Simulation summary

PBE+U gives orthorhombic SmLaRh2Cu2 [Imm2, #44] a density of states within about 0.2 eV of the Fermi level of 0.596 states/eV per atom, a spin polarisation near the Fermi level of 2.44 % and a largest spin moment on one atom of 5.814 μB.
r2SCAN+rVV10 predicts that hexagonal ScZn3C2 [P6/mmm, #191] (using the LaZn3C2 cell parameters) (remark: doubtful) has a density of states within about 0.2 eV of the Fermi level of 0.391 states/eV per atom.
PBE predicts that orthorhombic ZrSiSe4 [Cmmm, #65] has a density of states within about 0.2 eV of the Fermi level of 0.178 states/eV per atom.
r2SCAN predicts that rhombohedral AuNiSeTe [R3m, #160] (at 12 gigapascals) (remark: doubtful: the average over energy may be far from the value at the Fermi level itself, and can even change the other way) has a density of states within about 0.2 eV of the Fermi level of 0.485 states/eV per atom.
r2SCAN predicts that hexagonal Nb3Co3Ge2Si [P-62m, #189] has a density of states within about 0.2 eV of the Fermi level of 0.639 states/eV per atom, a spin polarisation near the Fermi level of 13.64 % and a largest spin moment on one atom of 0.718 μB.
LDA predicts that trigonal ordered TiS1.5Se0.5 [P3m1, #156] (-1.6% (0001) biaxial strain) has a density of states within about 0.2 eV of the Fermi level of 0.289 states/eV per atom.
r2SCAN gives monoclinic GeSi3C3Sn [Pm, #6] a density of states within about 0.2 eV of the Fermi level of 0.068 states/eV per atom.
PBE predicts that orthorhombic Hg3SSeTe [Imm2, #44] has a density of states within about 0.2 eV of the Fermi level of 0.450 states/eV per atom.
r2SCAN+rVV10 gives tetragonal Sr2WO4 [I4/mmm, #139] (at 6 gigapascals) a density of states within about 0.2 eV of the Fermi level of 0.285 states/eV per atom.
PBE gives monoclinic Pd3NiGe2Si2 [Pm, #6] (ε = +1.5% along [100], all other strain components zero) a density of states within about 0.2 eV of the Fermi level of 0.323 states/eV per atom, an energy relative to the unstrained cell of 2.285 meV/atom and a uniaxial stress, positive in tension of 3.078 GPa.
PBE gives monoclinic Pb3Ge [C2/m, #12] a density of states within about 0.2 eV of the Fermi level of 0.563 states/eV per atom.
PBEsol+SOC gives a sheet of tantalum disulfide (biaxially strained in plane by +4%) a density of states within about 0.2 eV of the Fermi level of 0.766 states/eV per atom, an energy relative to the unstrained cell of 46.70 meV/atom and a mean in-plane stress, positive in tension of 5.626 N/m.